DFT results

hexagonal BaTiO3, tantalum-for-titanium substitution (TaTi), 2a site at (0, 0, 0) | r2SCAN with HSE06 band edges (remark: The perfect crystal gains by a distortion that a defect or a carrier set off in another calculation, so it is probably unstable at 0 K, and these numbers are for the undistorted form) | (1+/0) donor level below the conduction band 0.00 eV
InNbO4 (space group C2/m), titanium-for-niobium substitution (TiNb) | r2SCAN with HSE06 band edges (remark: further charges may be stable) | (0/1−) acceptor level below the conduction band 3.86 eV
wurtzite ZnO (space group P63mc), In on Zn's site | r2SCAN with HSE06 band edges (remark: further charges may be stable) | (1+/0) donor level below the conduction band 0.03 eV [measured: ZnO (P63mc): defect level below the conduction band 63 meV (for In, donor, Zn site)]
4H-SiC, nitrogen-for-carbon substitution (NC), 2b position, fractional coordinates 1/3, 2/3, 0.44 | r2SCAN with HSE06 band edges (remark: further charges may be stable) | (1+/0) donor level below the conduction band 0.05 eV [measured: SiC (4H, P63mc): defect level below the conduction band 100 meV (for N, donor)]
GaAs, silver interstitial (Ag_i) | DD-RSH-CAM | (1+/0) donor level below the conduction band 0.00 eV
ZnInGaO4 (space group R3m), hafnium-for-indium substitution (HfIn) | r2SCAN with HSE06 band edges (remark: further charges may be stable) | (1+/0) donor level below the conduction band 0.03 eV
rutile SnO2, magnesium interstitial (Mg_i) | r2SCAN with HSE06 band edges (remark: further charges may be stable) | (2+/1+) double donor level below the conduction band 0.10 eV | (1+/0) donor level below the conduction band 0.02 eV
Ba2OTe (space group P4/nmm), lanthanum-for-barium substitution (LaBa), 2a site at (0.75, 0.25, 0) | r2SCAN+rVV10 with HSE06 band edges (remark: Its formation energy is below zero at every Fermi level, so either the crystal takes up this defect in bulk, or a competing phase that would limit it isn't listed) | (1+/0) donor level below the conduction band 0.02 eV